Computed values

wurtzite AlN (P63mc), Sc on Al's site next to Ti on Al's site, charge -1, spin 1, about Cs symmetry, nucleus: Al with 4 N at 1.84 to 1.90 Å, 3.16 Å from the atom with the most spin, mean of 2 alike
functional: PBEsol on HSE06 geometries
remark: the isotropic part lacks core polarization
isotropic component of the aluminum-27 hyperfine interaction: 4.49 MHz
²⁷Al anisotropic hyperfine constant b (A∥ = a + 2b): 0.51 MHz

α-alumina (R-3c, #167), C_Al-Cl_O associate, charge +1, spin 1/2, about C1 symmetry, nucleus: Al with 6 O at 1.83 to 1.97 Å, 2.71 Å from the atom with the most spin
functional: DD-PBE0 on HSE06 geometries
remark: the isotropic part lacks core polarization
isotropic component of the aluminum-27 hyperfine interaction: 36.6 MHz
²⁷Al anisotropic hyperfine constant b (A∥ = a + 2b): 2.44 MHz